First-principles data

Crystal	Space group	Functional	Heat of formation [eV/atom]
rhombohedral AuGaNI	R3m	DFT-r2SCAN	0.18
orthorhombic RuPd2Ni3Si3	Amm2	PET-OMat-S (machine-learned potential)	-0.57